## La2 Pt5 Zn5 (Pmmm, no. 47)
r2SCAN+rVV10 results
density of states within about 0.4 eV of the Fermi level: 0.435 states/eV per atom

## infinite-layer SrCuO$_{2}$ (P4/mmm, no. 123)
SCAN+rVV10 results
density of states within about 0.4 eV of the Fermi level: 0.179 states/eV per atom

## BaPd2Al3 (P6/mmm), Ni substituting for Pd, 1 in 12
r2SCAN+rVV10 results
density of states within about 0.4 eV of the Fermi level: 0.607 states/eV per atom

## Cr1 Mn4 W1 (F$\bar{4}$3m, no. 216)
r2SCAN results
density of states within about 0.4 eV of the Fermi level: 1.292 states/eV per atom

## As2 Ta1 W1 (Pmn2$_{1}$, no. 31)
TPSS results
density of states within about 0.4 eV of the Fermi level: 0.418 states/eV per atom

## Hf1 N6 Ti3 Zr2 (P2/m, no. 10), B substituting for N (next to 4 Ti and 2 Zr), on 1 of 12 sublattice sites
SG4 results
density of states within about 0.4 eV of the Fermi level: 0.393 states/eV per atom

## Fe3NiN (Pm-3m), Pd substituting for Ni, 1 in 8
BLYP results
density of states within about 0.4 eV of the Fermi level: 1.169 states/eV per atom
spin polarisation near the Fermi level: -37.03 %
net spin moment of the cell: 51.66 μB
largest spin moment on one atom: 2.039 μB

## Mo3 Ta2 W3 (Pmm2, no. 25), neutral O interstitial, 32-atom simulation cell
r2SCAN results
density of states within about 0.4 eV of the Fermi level: 0.455 states/eV per atom

## NbSe2 (P-6m2)
GFN1-xTB (tight binding) results
density of states within about 0.4 eV of the Fermi level: 1.065 states/eV per atom

## Au1 Ge1 La2 (P4/mmm, no. 123)
HSE06 results
density of states within about 0.4 eV of the Fermi level: 0.651 states/eV per atom

## K2 O6 Ru1 Sc1 (Fm$\bar{3}$m, no. 225), neutral Sc on the Ru site, 40-atom simulation cell
HSE06 results
density of states within about 0.4 eV of the Fermi level: 0.387 states/eV per atom

## Ag3 Al2 La1 (P6/mmm, no. 191)
mBEEF results
density of states within about 0.4 eV of the Fermi level: 0.525 states/eV per atom

## CaPd2PAs (I4mm), Bi substituting for As, 1 in 9
AM05 results
density of states within about 0.4 eV of the Fermi level: 0.399 states/eV per atom

## Hg1 La4 Mg2 Sn1 (Pmmm, no. 47)
OFR2 results
remark: doubtful: the cell isn't fully relaxed
density of states within about 0.4 eV of the Fermi level: 0.952 states/eV per atom

## Hf2RhAu3 (P4mm), neutral Rh-on-Au antisite (next to 5 Au and 5 Hf), 24-atom cell
r2SCAN results
density of states within about 0.4 eV of the Fermi level: 0.359 states/eV per atom

## Y2Pd5Si2 (P4/mmm)
r2SCAN results
density of states within about 0.4 eV of the Fermi level: 0.324 states/eV per atom